Computed values

HgGe₂Sn₂Te₅ (space group Imm2) by DFT-r2SCAN → formation energy -0.11 eV/atom
NaBO₂ (space group Cc) by DFT-r2SCAN → formation energy -2.39 eV/atom [measured: NaBO2 (trigonal, R-3c): formation enthalpy -976 kJ/mol (298 K)]
Al₂Pt₄ScY (space group P-6m2) by PET-OMat-S (machine-learned potential) → formation energy -1.16 eV/atom
ordered Cd₀.₅Hg₀.₅Se₀.₅Te₀.₅ (space group P-6m2) by DFT-r2SCAN (remark: doubtful: it includes the strain energy of another functional's geometry) → formation energy -0.32 eV/atom